Calculated properties

| Formula | Symmetry | Case | Theory | Remark | Result |
|---|---|---|---|---|---|
| TiMn$_{2}$Pt$_{3}$ | Cmmm, no. 65 | (010)-oriented surface, 5.9 Å slab | r2SCAN+SOC | not the ground state; doubtful: it includes the strain energy of another functional's geometry | specific surface energy 2.00 J m-2 |
| CaLaAuCu | F-43m | Y substituting for Ca, 1 in 8 | r²SCAN | - | density of states N(E) averaged over approximately E$_{F}$ ± 0.4 eV 0.654 states/eV per atom |
| Sr$_{2}$Au$_{3}$Ga$_{6}$ | P$\bar{6}$2m, no. 189 | - | AM05 | doubtful: it includes the strain energy of another functional's geometry | ΔE$_{f}$ -0.51 eV per atom |
| ZrP | R3m, no. 160 | neutral point defect V$_{P}$ (site 1 of 2), 28-site supercell | r²SCAN | - | average outward movement of the atoms coordinating the defect site 0.076 angstrom; maximum change in position of a host atom 0.140 angstrom |